Computed values

alpha-molybdenum diboride (space group No. 191), K_{Mo}, site fraction 1/8 by r²SCAN+SOC → electronic DOS in a window of about ±0.4 eV centered on the Fermi energy 0.403 states/eV per atom
La6Sn3O2 (space group No. 139) by r²SCAN+D3(BJ) → electronic DOS in a window of about ±0.4 eV centered on the Fermi energy 0.487 states/eV per atom
Sc3ZrSn2N2 (space group No. 156) by r2SCAN → electronic DOS in a window of about ±0.4 eV centered on the Fermi energy 0.378 states/eV per atom
NbV2C2 (space group No. 166), neutral v_{V}, 35-site supercell by WC → electronic DOS in a window of about ±0.4 eV centered on the Fermi energy 0.541 states/eV per atom
La5Ag2Sb (space group I4/mcm), Li substituting for Ag, 1 in 8 by vdW-DF2 → electronic DOS in a window of about ±0.4 eV centered on the Fermi energy 1.383 states/eV per atom
ordered Hf0.5Ti0.5MoN (space group No. 6), neutral Mo_{Ti}, 24-site supercell by r2SCAN (remark: doubtful: the average over energy may be far from the value at the Fermi level itself, and can even change the other way) → electronic DOS in a window of about ±0.4 eV centered on the Fermi energy 0.469 states/eV per atom
SrMgSc2Au4 (space group R-3m), W substituting for Sc, 1 in 8 by r²SCAN+SOC → electronic DOS in a window of about ±0.4 eV centered on the Fermi energy 0.548 states/eV per atom
Ti11Sb5 (space group No. 5), Bi_{Sb} (site 1 of 2), site fraction 1/10 by HSE12 → electronic DOS in a window of about ±0.4 eV centered on the Fermi energy 0.531 states/eV per atom
MnCoP6 (space group No. 12), neutral V_{Mn}, 32-site supercell by r²SCAN+rVV10 → electronic DOS in a window of about ±0.4 eV centered on the Fermi energy 0.312 states/eV per atom, spin polarization near the Fermi level -36.05 %, total magnetization of the cell 7.25 μ_B, max. atomic spin moment m_s 2.759 μ_B
MgPd7As2Te2 (space group No. 139), neutral As_{Pd} (12-fold site), 24-site supercell by HSE06 → electronic DOS in a window of about ±0.4 eV centered on the Fermi energy 0.312 states/eV per atom
Ti3S (space group No. 63), Cl_{S}, site fraction 1/6 by N12 → electronic DOS in a window of about ±0.4 eV centered on the Fermi energy 0.895 states/eV per atom
BaZn3Ga4 (space group No. 123), neutral V_{Ga}, 32-site supercell by r2SCAN → electronic DOS in a window of about ±0.4 eV centered on the Fermi energy 0.400 states/eV per atom
MoVS3Se (space group P3m1), neutral Mo vacancy (next to 6 S), 36-atom cell by r²SCAN+rVV10 → electronic DOS in a window of about ±0.4 eV centered on the Fermi energy 0.216 states/eV per atom, spin polarization near the Fermi level -34.11 %, total magnetization of the cell 5.724 μ_B, max. atomic spin moment m_s 0.957 μ_B
W3SnS7Se (space group No. 156), neutral V_{W} (site 2 of 3), 36-site supercell by rVV10 → electronic DOS in a window of about ±0.4 eV centered on the Fermi energy 0.128 states/eV per atom
TiMoSe4, As substituting for Se (next to 1 Mo and 2 Ti) in a sheet, 12.5% As by HSEsol → electronic DOS in a window of about ±0.4 eV centered on the Fermi energy 0.307 states/eV per atom
TaRh2Ga (space group No. 123), neutral V_{Ga}, 32-site supercell by PBEsol → electronic DOS in a window of about ±0.4 eV centered on the Fermi energy 0.568 states/eV per atom
CaYPd8B2 (space group No. 162) by LDA → electronic DOS in a window of about ±0.4 eV centered on the Fermi energy 0.304 states/eV per atom
L12 CoPt3, sodium dopant on a cobalt site, site fraction 1/8 by N12 → electronic DOS in a window of about ±0.4 eV centered on the Fermi energy 1.270 states/eV per atom, spin polarization near the Fermi level -39.25 %, total magnetization of the cell 18.92 μ_B, max. atomic spin moment m_s 1.850 μ_B
TiCoNi6 (space group P4/mmm) by r2SCAN → electronic DOS in a window of about ±0.4 eV centered on the Fermi energy 0.817 states/eV per atom, spin polarization near the Fermi level -68.07 %, max. atomic spin moment m_s 2.173 μ_B, local orbital moment on the most magnetic species 0.074 μ_B
Hf2Mo3Ge4 (space group No. 14) by r²SCAN+D3(BJ) → electronic DOS in a window of about ±0.4 eV centered on the Fermi energy 0.579 states/eV per atom
CaLa2Zn3 (space group No. 123) by r²SCAN+SOC → electronic DOS in a window of about ±0.4 eV centered on the Fermi energy 0.776 states/eV per atom
Ba3PdSn3 (space group No. 2) by HSE06 → electronic DOS in a window of about ±0.4 eV centered on the Fermi energy 0.433 states/eV per atom
VMoSe3Te (space group No. 44) by r²SCAN+D3(BJ) → electronic DOS in a window of about ±0.4 eV centered on the Fermi energy 0.322 states/eV per atom, spin polarization near the Fermi level 3.97 %, max. atomic spin moment m_s 1.177 μ_B
MgCu5 (space group No. 216) by AM05 → electronic DOS in a window of about ±0.4 eV centered on the Fermi energy 0.340 states/eV per atom